DFT results

Task: estimate the r²SCAN result for a (100)-oriented surface of GaNi2Pt (No. 119) (thickness t = 3.7 Å).
Answer: surface energy σ 2.03 J/m²

Task: estimate the WC result for a (11-20)-oriented surface of HfYP2 (No. 166) (thickness t = 3.8 Å) (remark: doubtful: it includes the strain energy of another functional's geometry).
Answer: surface energy σ 1.54 J/m²

Q: What does PET-OMat-S (machine-learned potential) give for a (001)-oriented surface of Bi2NiO6 (No. 136) (thickness t = 4.9 Å)?
A: The surface energy σ is 1.55 J/m².

Q: What does GGA-PBEsol give for the (11-20) surface of SrAg2Zn (R3m) (9.1 Å film)?
A: The surface energy σ is 0.82 J/m².